DFT results

crystal & symmetry & case & method & remark & RPBE adsorption energy difference E$_{ads}$(N) − E$_{ads}$(O) [eV] \\
\hline
Mo$_3$Ru & #223 & slab: large & RPBE & +0.18 eV on another face & -0.37 \\